DFT results

Compound	System	Theory	Remark	Result
reaction Rh(acac)(cod)* → Rh(cyclo[CH2CH2CHCHCH2CHCHCH])(acac)* + H* on Rh(211) precovered with 11.2 H per nm²	1.78 nm² cell, acac: acetylacetonate, cod: 1,5-cyclooctadiene	harmonic transition-state theory on RPBE//rev-vdW-DF2	any barrier to entering the layer is left out; may be too fast, as any rise to the separated fragments isn't counted	log10 γ (reaction probability per gas-phase collision with the surface, no blocking by the layer, 300 °C) -23.5
reaction Ru(Me-amd)2(CO)2* → Ru(Me-amd)(CO)2* + Me-amd* on Ru(10-15) precovered with 11.8 H per nm²	1.69 nm² cell, Me-amd: N,N'-dimethylacetamidinate	harmonic transition-state theory on optB88-vdW//rev-vdW-DF2	the same calculation in rev-vdW-DF2 missed its lab check on clean surfaces' barriers; the barrier may be far too high, as the path may not begin at the reactant's lowest pose; the saddle has no imaginary mode on a rigid slab; any barrier to entering the layer is left out; may be too fast, as any rise to the separated fragments isn't counted	log10 γ (reaction probability per gas-phase collision with the surface, no blocking by the layer, 300 °C) 0.0
reaction Al(N(CH3)2)3* → Al(N(CH3)2)2* + N(CH3)2* on Al-terminated RuAl(100) precovered with 14.9 Al per nm²	in-plane cell area 1.61 nm²	harmonic transition-state theory on rev-vdW-DF2	this method missed its lab check on clean surfaces' barriers; the layer is metastable; may be too fast, as any rise to the separated fragments isn't counted	log10 of the probability of reaction per surface impingement from the gas at 300 °C 0.0
reaction Co(Me-amd)2* → Co(CH3NC(CH2)NCH3)(Me-amd)* + H* on Si-terminated CoSi2(111) precovered with 6.1 I per nm²	1.49 nm² cell, Me-amd: N,N'-dimethylacetamidinate	harmonic transition-state theory on RPBE//rev-vdW-DF2	the surface itself rearranges; the search may have missed a lower arrangement of the layer; may be too fast, as any rise to the separated fragments isn't counted	log10 γ (reaction probability per gas-phase collision with the surface, no blocking by the layer, 300 °C) -30.9
the reaction CH3CH2I* → CH3CHI* + H* on Mo(110) precovered with 1.7 PhEt per nm²	1.75 nm² cell, PhEt: ethylbenzene	harmonic transition-state theory on r2SCAN+rVV10//rev-vdW-DF2	the same calculation in rev-vdW-DF2 missed its lab check on clean surfaces' barriers; the barrier may be far too high, as the path may not begin at the reactant's lowest pose; the layer rearranges into a higher form than its reference, and a lower one may exist; the search may have missed a lower arrangement of the layer; the path may rise further; any barrier to entering the layer is left out; only an estimate, as no saddle converged; further bonds break past the saddle	log10 γ (reaction probability per gas-phase collision with the surface, no blocking by the layer, 300 °C) -5.6
cleavage of adsorbed HI into coadsorbed H and I on an Ir(111) surface with a preexisting I coverage of 5.8 nm⁻²	in-plane cell area 1.03 nm²	harmonic transition-state theory on RPBE//rev-vdW-DF2	any barrier to entering the layer is left out	log10 γ (reaction probability per gas-phase collision with the surface, no blocking by the layer, 300 °C) -3.3
the reaction Si2Cl6* → SiCl2SiCl3* + Cl* on Si-terminated NbSi2(10-12) precovered with 7.8 Cl per nm²	1.53 nm² cell	harmonic transition-state theory on optB88-vdW//rev-vdW-DF2	the same calculation in rev-vdW-DF2 missed its lab check on clean surfaces' barriers; the surface itself rearranges; counts from the reactant's rearranged layer; only an estimate, as no saddle converged; may be too fast, as any rise to the separated fragments isn't counted	log10 γ (reaction probability per gas-phase collision with the surface, no blocking by the layer, 300 °C) -19.9
Ni(CH2CHCH2)2* → Ni(CH2CHCH2)(CH2CCH2)* + H* on δ-Ni2Si(100) (axes b < a < c), Ni termination, 22.9 Ni per nm² precoverage	in-plane cell area 1.05 nm²	harmonic transition-state theory on RPBE//rev-vdW-DF2	the program warned about an electronic state; only an estimate, as no saddle converged; may be too fast, as any rise to the separated fragments isn't counted	log10 of the probability of reaction per surface impingement from the gas at 300 °C 0.0
reaction Ti(N(CH3)2)3(Cp)* → Ti(N(CH3)2)3* + (Cp)* on Si-terminated C54-TiSi2(111) precovered with 13.2 H per nm²	in-plane cell area 1.82 nm²	harmonic transition-state theory on RPBE//rev-vdW-DF2	the surface itself rearranges; counts from the reactant's rearranged layer; the top may be too high, as its layer is in a higher form than the reactant's; the search may have missed a lower arrangement of the layer; may include a further rebuilding of the surface; may be too fast, as any rise to the separated fragments isn't counted	log10 γ (reaction probability per gas-phase collision with the surface, no blocking by the layer, 300 °C) -27.7
scission of Mo(CO)6* into Mo(CO)5* and CO* on Si-terminated MoSi2 (112) in its tetragonal form, precovered with 19.4 Mo atoms per nm²	in-plane cell area 1.65 nm²	harmonic transition-state theory on r2SCAN+rVV10//rev-vdW-DF2	the same calculation in rev-vdW-DF2 missed its lab check on clean surfaces' barriers; only an estimate, as no saddle converged; may be too fast, as any rise to the separated fragments isn't counted	log10 of the probability of reaction per surface impingement from the gas at 300 °C 0.0
the reaction Cu(dmap)2* → Cu(CH3N(CH3)CH2C(CH3)O)(dmap)* + H* on Al-terminated θ-CuAl2(001) precovered with 2.7 CH3CH(CH2)CH3 per nm²	1.83 nm² cell, dmap: 1-dimethylamino-2-propoxide	harmonic transition-state theory on r2SCAN+rVV10//rev-vdW-DF2	the same calculation in rev-vdW-DF2 missed its lab check on clean surfaces' barriers; the surface itself rearranges; the search may have missed a lower arrangement of the layer; any barrier to entering the layer is left out; may be too fast, as any rise to the separated fragments isn't counted	log10 γ (reaction probability per gas-phase collision with the surface, no blocking by the layer, 300 °C) 0.0
Si3H8* → SiH3SiHSiH3* + H* on the Si-terminated NiSi2(111) surface with 7.8 CO/nm² preadsorbed	in-plane cell area 1.15 nm²	harmonic transition-state theory on r2SCAN+rVV10//rev-vdW-DF2	the same calculation in rev-vdW-DF2 missed its lab check on clean surfaces' barriers; the layer has a lower arrangement that the search missed; counts from the reactant's rearranged layer; the top may be too high, as its layer is in a higher form than the reactant's; the layer is metastable	log10 γ (reaction probability per gas-phase collision with the surface, no blocking by the layer, 300 °C) -7.8
the reaction HCl* → Cl* + H* on Ni/Si-terminated NiSi(111) precovered with 6.9 Cl per nm²	1.16 nm² cell	harmonic transition-state theory on RPBE//rev-vdW-DF2	-	log10 γ (reaction probability per gas-phase collision with the surface, no blocking by the layer, 300 °C) -11.0
reaction SiH3Cl* → SiH2Cl* + H* on Si-terminated PtSi(011) (axes b < a < c) precovered with 3.8 CH3 per nm²	in-plane cell area 1.58 nm²	harmonic transition-state theory on RPBE//rev-vdW-DF2	any barrier to entering the layer is left out	log10 γ (reaction probability per gas-phase collision with the surface, no blocking by the layer, 300 °C) -6.7
the reaction AlI3* → AlI2* + I* on Al/Sc-terminated Al3Sc(111) precovered with 2.5 (MeCp) per nm²	2.03 nm² cell	harmonic transition-state theory on rev-vdW-DF2	this method missed its lab check on clean surfaces' barriers; the surface itself rearranges; may include a further rebuilding of the surface; may be too fast, as any rise to the separated fragments isn't counted	log10 γ (reaction probability per gas-phase collision with the surface, no blocking by the layer, 300 °C) 0.0
CoCl2* dissociation to CoCl* and Cl* on the Al/Co-terminated CoAl(110) surface at a preadsorbed C2H5 coverage of 5.5 nm⁻²	in-plane cell area 0.91 nm²	harmonic transition-state theory on RPBE//rev-vdW-DF2	the saddle has no imaginary mode on a rigid slab; the layer rearranges into a higher form than its reference, and a lower one may exist; the search may have missed a lower arrangement of the layer	log10 γ (reaction probability per gas-phase collision with the surface, no blocking by the layer, 300 °C) -4.4
reaction Ni(dmap)2* → Ni(CH3N(CH3)CH2C(CH3)O)(dmap)* + H* on Al/Ni-terminated NiAl(110) precovered with 2.4 CH3 per nm²	1.64 nm² cell, dmap: 1-dimethylamino-2-propoxide	harmonic transition-state theory on optB88-vdW//rev-vdW-DF2	the same calculation in rev-vdW-DF2 missed its lab check on clean surfaces' barriers; any barrier to entering the layer is left out; may be too fast, as any rise to the separated fragments isn't counted	log10 γ (reaction probability per gas-phase collision with the surface, no blocking by the layer, 300 °C) 0.0
the reaction WBr5* → WBr4* + Br* on Si-terminated tetragonal WSi2(112) precovered with 5.6 I per nm²	1.24 nm² cell	harmonic transition-state theory on rev-vdW-DF2	this method missed its lab check on clean surfaces' barriers; the layer has a lower arrangement that the search missed; the surface itself rearranges; the layer rearranges into a higher form than its reference, and a lower one may exist; may include a further rebuilding of the surface; any barrier to entering the layer is left out; may be too fast, as any rise to the separated fragments isn't counted	log10 γ (reaction probability per gas-phase collision with the surface, no blocking by the layer, 300 °C) -4.7
SiH2Cl2* → SiHCl2* + H* on Si-terminated IrSi(011) (b < a < c) with 19.1 Ir nm⁻² preadsorbed	in-plane cell area 1.57 nm²	harmonic transition-state theory on optB88-vdW//rev-vdW-DF2	the same calculation in rev-vdW-DF2 missed its lab check on clean surfaces' barriers; the saddle is mainly another motion than the bond's breaking	log10 of the probability of reaction per surface impingement from the gas at 300 °C 0.0